Compound; Space group; System; Method; V/N [Å³/atom]
Zn6SSeTe4; Cm; -; DFT-PBEsol; 26.1
Ti4IrNi3; R-3m; +1.6% biaxial strain in the (0001) plane; DFT (r2SCAN); 13.9
Ti4NiAg; P4/mmm; -; PET-OMat-S (machine-learned potential); 16.0
Au3AsS4; Pmn21; -; DFT-PBEsol; 23.9
SnZnTe2; P3m1; -; BEEF-vdW; 37.2
Ta2TiGe3C6; P3m1; -; PET-MAD-S 1.6 (machine-learned potential); 12.9
ordered In0.875Ga0.125Sb; P-4m2; -; DFT (LDA); 33.0
WTlCl6; F-43m; -; DFT-PBEsol; 28.1